Relaxed structures from a DFT study of O on C's site next to Sn on C's site in C (Fd-3m)

They can include metastable forms, forms that only their symmetry keeps from distorting, and reference structures, such as a clean host or a free molecule. Many lattices were held, and may come from another functional. Learned potentials proposed many of the starting structures, and made any amorphous part.

A supercell with the defect (94 C, 1 O and 1 Sn atoms, charge -1, net moment 1 μB), relaxed in r2SCAN:
96
Lattice="-7.1196 3.5598 3.5598 -7.1196 -5.3397 1.7799 0 1.7799 8.8994" pbc="T T T"
C -4.013 -2.217 1.336
C -2.26 -0.444 1.292
C -6.683 -4.887 2.238
C -3.145 -1.32 2.211
C -1.39 0.454 2.182
C -4.901 -3.09 2.253
C -5.064 0.317 2.358
C -7.574 -4.003 3.113
C -5.787 -2.221 3.125
C -4.036 -0.455 3.128
C -7.547 -0.425 3.124
C -2.198 1.366 3.143
C -5.838 1.311 3.186
C -6.675 -3.118 4.009
C -8.407 -1.291 4.017
C -4.895 -1.345 4.016
C -6.701 0.443 4.047
C -3.126 0.459 3.998
C -8.472 2.218 4.013
C -4.891 2.229 4.029
C -10.064 -2.909 4.184
C -7.538 -2.225 4.91
C -4.004 -2.209 4.883
C -5.781 -0.468 4.897
C -9.334 -0.425 4.912
C -2.228 -0.439 4.883
C -7.589 1.323 4.898
C -4.003 1.333 4.895
C -5.793 3.114 4.897
C -11.079 -2.14 4.988
C -8.415 -3.122 5.821
C -6.655 -1.356 5.799
C -10.223 -1.287 5.849
C -3.11 -1.329 5.774
C -4.901 0.41 5.757
C -1.328 0.444 5.778
C -8.465 0.45 5.796
C -6.706 2.208 5.754
C -3.111 2.223 5.785
C -5.801 1.273 6.609
C -7.649 3.105 6.596
C -7.533 -4.034 6.683
C -5.749 -2.255 6.693
C -9.323 -2.221 6.695
C -7.557 -0.462 6.669
C -3.998 -0.465 6.656
C -11.122 -0.419 6.705
C -9.368 1.338 6.667
C -2.216 1.329 6.663
C -6.793 3.944 7.449
C -6.685 0.42 7.548
C -3.122 0.413 7.53
C -4.941 2.125 7.461
C -8.492 2.218 7.541
C -6.613 -3.154 7.601
C -12.023 -1.337 7.567
C -8.429 -1.343 7.561
C -4.885 -1.345 7.57
C -10.241 0.457 7.569
C -5.96 2.944 8.208
C -11.136 -2.235 8.442
C -7.532 -2.238 8.441
C -12.911 -0.464 8.444
C -9.319 -0.452 8.424
C -7.594 1.309 8.436
C -4.012 1.29 8.389
C -5.785 -0.454 8.451
C -0.465 1.332 8.479
C -3.052 2.132 9.181
C -8.425 -3.118 9.32
C -10.194 -1.325 9.309
C -8.46 0.436 9.335
C -4.905 0.435 9.337
C -11.975 0.46 9.334
C -6.719 2.188 9.313
C -6.671 -1.338 9.351
C -10.897 -0.263 10.084
Sn -4.242 3.442 10.125
C -9.312 -2.246 10.183
C -7.579 -0.46 10.232
C -5.835 1.29 10.241
C -9.305 1.374 10.234
C -7.546 3.134 10.229
C -5.776 -2.182 10.282
O -12.333 -1.432 10.418
C -8.455 -1.339 11.124
C -6.707 0.419 11.12
C -10.181 0.495 11.133
C -8.429 2.249 11.122
C -6.687 4.031 11.184
C -11.114 1.35 12.035
C -9.343 3.117 12.007
C -9.271 -0.375 12.053
C -12.922 -0.358 12.222
C -10.231 2.235 12.912
C -12.016 0.505 12.993

A supercell with the defect (94 C, 1 O and 1 Sn atoms, charge -1, net moment 1 μB), relaxed in HSE06:
96
Lattice="-7.1196 3.5598 3.5598 -7.1196 -5.3397 1.7799 0 1.7799 8.8994" pbc="T T T"
C -4.013 -2.217 1.336
C -2.259 -0.445 1.293
C -6.683 -4.887 2.238
C -3.144 -1.32 2.212
C -1.389 0.455 2.183
C -4.901 -3.09 2.253
C -5.066 0.316 2.359
C -7.574 -4.002 3.113
C -5.788 -2.22 3.125
C -4.036 -0.456 3.129
C -7.548 -0.425 3.123
C -2.198 1.366 3.143
C -5.84 1.313 3.187
C -6.675 -3.118 4.009
C -8.408 -1.291 4.018
C -4.895 -1.345 4.015
C -6.701 0.443 4.048
C -3.125 0.459 3.997
C -8.472 2.218 4.014
C -4.892 2.23 4.028
C -10.065 -2.907 4.183
C -7.54 -2.225 4.91
C -4.005 -2.209 4.883
C -5.782 -0.468 4.897
C -9.335 -0.426 4.912
C -2.228 -0.439 4.883
C -7.59 1.323 4.899
C -4.003 1.333 4.895
C -5.793 3.114 4.897
C -11.081 -2.139 4.988
C -8.416 -3.122 5.82
C -6.655 -1.356 5.799
C -10.223 -1.287 5.849
C -3.11 -1.33 5.774
C -4.9 0.41 5.757
C -1.328 0.444 5.779
C -8.465 0.45 5.796
C -6.706 2.208 5.755
C -3.111 2.223 5.785
C -5.802 1.273 6.609
C -7.648 3.105 6.597
C -7.532 -4.034 6.684
C -5.75 -2.255 6.692
C -9.323 -2.221 6.694
C -7.557 -0.462 6.669
C -3.999 -0.465 6.656
C -11.123 -0.419 6.705
C -9.368 1.338 6.667
C -2.216 1.329 6.664
C -6.684 0.421 7.548
C -3.122 0.413 7.53
C -4.94 2.125 7.461
C -8.49 2.219 7.542
C -6.79 3.946 7.451
C -6.613 -3.154 7.601
C -12.023 -1.337 7.567
C -8.429 -1.343 7.561
C -4.885 -1.345 7.57
C -10.24 0.457 7.569
C -5.958 2.945 8.209
C -11.136 -2.236 8.442
C -7.532 -2.239 8.44
C -12.911 -0.464 8.445
C -9.318 -0.452 8.424
C -7.594 1.31 8.435
C -4.013 1.289 8.388
C -5.785 -0.454 8.451
C -0.466 1.332 8.48
C -3.051 2.131 9.18
C -8.425 -3.118 9.32
C -10.193 -1.326 9.307
C -8.46 0.436 9.335
C -4.905 0.435 9.337
C -11.977 0.46 9.332
C -6.718 2.189 9.314
C -6.671 -1.338 9.351
C -10.897 -0.262 10.082
Sn -4.243 3.439 10.127
C -9.311 -2.245 10.182
C -7.579 -0.46 10.232
C -5.837 1.289 10.24
C -9.305 1.374 10.233
C -7.546 3.134 10.23
C -5.777 -2.182 10.282
O -12.324 -1.435 10.414
C -8.456 -1.339 11.124
C -6.707 0.419 11.12
C -10.181 0.495 11.134
C -8.429 2.249 11.123
C -6.688 4.029 11.186
C -11.115 1.349 12.035
C -9.343 3.117 12.008
C -9.271 -0.375 12.051
C -12.923 -0.359 12.222
C -10.231 2.235 12.912
C -12.015 0.506 12.994

A supercell with the defect (94 C, 1 O and 1 Sn atoms, charge -1, net moment 1 μB), relaxed in PBEsol:
96
Lattice="-7.1196 3.5598 3.5598 -7.1196 -5.3397 1.7799 0 1.7799 8.8994" pbc="T T T"
C -4.01 -2.217 1.334
C -2.251 -0.45 1.289
C -6.677 -4.887 2.234
C -3.141 -1.322 2.21
C -1.39 0.454 2.177
C -4.898 -3.089 2.253
C -5.053 0.329 2.34
C -7.569 -4.003 3.112
C -5.785 -2.221 3.127
C -4.033 -0.454 3.123
C -7.539 -0.421 3.12
C -2.197 1.366 3.141
C -5.824 1.321 3.171
C -6.671 -3.12 4.013
C -8.399 -1.287 4.019
C -4.893 -1.348 4.019
C -6.691 0.447 4.039
C -3.125 0.459 3.995
C -8.461 2.215 4.007
C -4.887 2.233 4.022
C -10.056 -2.898 4.19
C -7.536 -2.223 4.91
C -4.007 -2.223 4.896
C -5.778 -0.464 4.895
C -9.331 -0.424 4.91
C -2.23 -0.442 4.879
C -7.582 1.322 4.893
C -4.002 1.336 4.894
C -5.789 3.115 4.895
C -11.079 -2.139 4.984
C -8.418 -3.119 5.819
C -6.653 -1.353 5.797
C -10.223 -1.283 5.848
C -3.11 -1.334 5.774
C -4.898 0.416 5.759
C -1.328 0.443 5.773
C -8.462 0.451 5.794
C -6.704 2.209 5.751
C -3.112 2.225 5.788
C -5.801 1.282 6.614
C -7.654 3.101 6.587
C -7.539 -4.029 6.679
C -5.752 -2.253 6.693
C -9.327 -2.218 6.694
C -7.557 -0.461 6.666
C -3.997 -0.465 6.653
C -11.123 -0.418 6.707
C -9.371 1.335 6.667
C -2.214 1.328 6.66
C -6.8 3.94 7.44
C -6.687 0.42 7.547
C -3.119 0.411 7.525
C -4.938 2.141 7.476
C -8.496 2.213 7.538
C -6.629 -3.131 7.598
C -12.022 -1.338 7.57
C -8.436 -1.337 7.562
C -4.882 -1.344 7.568
C -10.245 0.454 7.574
C -6.002 2.92 8.213
C -7.539 -2.225 8.438
C -9.333 -0.455 8.431
C -5.783 -0.453 8.448
C -7.61 1.292 8.432
C -4.01 1.286 8.385
C -11.137 -2.232 8.453
C -12.91 -0.472 8.454
C -0.454 1.332 8.47
O -5.38 3.906 8.781
C -3.029 2.111 9.166
C -8.418 -3.119 9.313
C -10.201 -1.328 9.324
C -6.671 -1.333 9.349
C -8.47 0.429 9.336
C -4.902 0.435 9.334
C -6.741 2.161 9.303
C -11.975 0.435 9.36
C -10.913 -0.302 10.148
Sn -4.175 3.435 10.084
C -9.3 -2.251 10.176
C -7.578 -0.458 10.232
C -5.833 1.291 10.232
C -9.3 1.377 10.234
C -7.541 3.13 10.219
C -5.773 -2.18 10.278
C -8.45 -1.339 11.124
C -6.702 0.42 11.12
C -10.167 0.503 11.129
C -8.422 2.252 11.118
C -6.673 4.028 11.166
C -11.103 1.355 12.031
C -9.336 3.118 12.004
C -9.261 -0.367 12.053
C -12.95 -0.311 12.22
C -10.225 2.238 12.91
C -12.003 0.509 12.981

A supercell with the defect (94 C, 1 O and 1 Sn atoms, charge -1, net moment 1 μB), relaxed in RPBE:
96
Lattice="-7.1196 3.5598 3.5598 -7.1196 -5.3397 1.7799 0 1.7799 8.8994" pbc="T T T"
C -4.012 -2.217 1.335
C -2.257 -0.446 1.291
C -6.681 -4.887 2.236
C -3.143 -1.321 2.211
C -1.391 0.454 2.179
C -4.899 -3.089 2.254
C -5.06 0.32 2.352
C -7.573 -4.003 3.112
C -5.787 -2.22 3.126
C -4.033 -0.455 3.126
C -7.544 -0.423 3.122
C -2.197 1.365 3.143
C -5.831 1.316 3.18
C -6.674 -3.118 4.01
C -8.403 -1.289 4.018
C -4.894 -1.346 4.017
C -6.697 0.444 4.044
C -3.124 0.459 3.997
C -8.468 2.217 4.01
C -4.889 2.231 4.026
C -10.057 -2.902 4.191
C -7.538 -2.224 4.91
C -4.005 -2.215 4.889
C -5.78 -0.467 4.896
C -9.333 -0.425 4.911
C -2.229 -0.44 4.882
C -7.587 1.322 4.896
C -4.002 1.334 4.895
C -5.791 3.115 4.896
C -11.079 -2.14 4.988
C -8.416 -3.121 5.821
C -6.654 -1.355 5.799
C -10.222 -1.285 5.85
C -3.109 -1.331 5.774
C -4.899 0.412 5.758
C -1.327 0.443 5.776
C -8.464 0.45 5.796
C -6.705 2.208 5.753
C -3.111 2.224 5.787
C -5.802 1.276 6.61
C -7.653 3.102 6.59
C -7.535 -4.032 6.682
C -5.751 -2.254 6.692
C -9.324 -2.22 6.695
C -7.557 -0.462 6.668
C -3.998 -0.465 6.655
C -11.123 -0.418 6.707
C -9.369 1.337 6.667
C -2.215 1.328 6.662
C -6.798 3.943 7.443
C -6.685 0.42 7.548
C -3.12 0.412 7.528
C -4.938 2.132 7.467
C -8.493 2.216 7.54
C -6.619 -3.145 7.6
C -12.023 -1.338 7.568
C -8.432 -1.341 7.562
C -4.883 -1.345 7.57
C -10.243 0.456 7.572
C -5.981 2.93 8.205
C -11.136 -2.234 8.447
C -7.534 -2.233 8.439
C -12.912 -0.466 8.447
C -9.325 -0.453 8.428
C -5.784 -0.454 8.45
C -7.601 1.302 8.434
C -4.012 1.288 8.387
C -0.46 1.332 8.475
C -3.043 2.123 9.174
C -8.422 -3.119 9.317
C -10.198 -1.328 9.316
C -11.976 0.45 9.343
C -8.464 0.433 9.336
C -4.904 0.435 9.336
C -6.727 2.177 9.309
C -6.671 -1.336 9.35
C -10.906 -0.281 10.111
Sn -4.213 3.44 10.112
C -9.307 -2.247 10.18
C -7.579 -0.459 10.232
C -5.834 1.29 10.236
C -9.303 1.375 10.234
C -7.542 3.132 10.225
C -5.775 -2.18 10.281
O -12.406 -1.422 10.473
C -8.454 -1.339 11.124
C -6.705 0.42 11.12
C -10.176 0.497 11.132
C -8.425 2.25 11.121
C -6.679 4.029 11.176
C -11.11 1.352 12.034
C -9.34 3.117 12.006
C -9.266 -0.372 12.052
C -12.932 -0.337 12.221
C -10.228 2.236 12.911
C -12.009 0.508 12.989
